Computed values

Task: estimate the r2SCAN+rVV10 result for bis(cyclopentadienyl)dimethylhafnium adsorbed on a full inhibitor layer of butylphosphonic acid (bound by BuPO3H2 + OH* → PC4H10O3* + H2O; 3.4 per nm²), less one molecule per cell, on OH-terminated amorphous SiO2 (4.1 OH nm⁻²) (1.45 nm² of surface per supercell) (remark: not checked against measurements; one patch of a glass that a learned potential made; the slab has a lower form).
Answer: non-dissociative adsorption energy (negative if bound) -0.80 eV

Task: estimate the rev-vdW-DF2//r2SCAN+rVV10 result for tetrakis(dimethylamido)hafnium adsorbed on a full inhibitor layer of aniline (bound by aniline → C6H6N* + ½ H2; 1.9 per nm²) on clean ruthenium (0001) surface (1.57 nm² of surface per supercell) (remark: not checked against measurements).
Answer: non-dissociative adsorption energy (negative if bound) -0.88 eV

Task: estimate the HSE06-D3(BJ)//r2SCAN+rVV10 result for dicarbonyl(methylcyclopentadienyl)(nitrosyl)molybdenum adsorbed on OH/NH-covered β-Si3N4(0001), with 6.0 OH nm⁻² and 6.0 NH nm⁻² (1.50 nm² of surface per supercell) (remark: not checked against measurements; the slab has a lower form).
Answer: non-dissociative adsorption energy (negative if bound) -0.82 eV

Q: What does optB88-vdW//r2SCAN+rVV10 give for MoF6 adsorbed on a full inhibitor layer of bis(dimethylamino)dimethylsilane (bound by SiMe2(NMe2)2 → SiC4H12N* + C2H6N*; 1.3 per nm²), less one molecule per cell, on clean tungsten (110) surface (1.48 nm² of surface per supercell) (remark: not checked against measurements)?
A: The non-dissociative adsorption energy (negative if bound) is -3.32 eV.